First-principles data

formula; space group; case; theory; remark; E_surf [J/m²]
La₂RuOs₃; #166; (101̄1) surface plane; r²SCAN+rVV10; -; 1.76
ZnIn6As4Se4; F-43m; (110) surface; r²SCAN+rVV10; -; 0.69
BiTe₄I; #156; (0001) surface plane; DFT-r2SCAN; -; 0.04
ordered Sr₀.₂₅Ca₀.₇₅Cl₂; #221; (221) surface plane; DFT-r2SCAN; -; 0.26
In₂TiSe₅; #12; (001) surface plane; DFT-r2SCAN; -; 0.12
HgGa₂GeP₄; #31; (010) surface plane; DFT-r2SCAN; -; 0.64
ordered In₀.₈Al₀.₂N; #36; (100) surface plane; r²SCAN+rVV10; -; 1.88
niobium diphosphide (NbP₂); #12; (101̄) surface plane; DFT-PBEsol; -; 1.42
Cu3Ge2Si3P6; I-43m; (211) surface; DFT-r2SCAN; perhaps lowered by a distortion; 1.03
GdYH₂O₂; #115; (101) surface plane; DFT-r2SCAN; may be polar; 1.14
Ti₃N; #182; (112̄2) surface plane; DFT-r2SCAN; -; 2.49
Li₅Al₁₀Nb₃V₂N₂₀; #4; (001) surface plane; DFT-r2SCAN; -; 1.80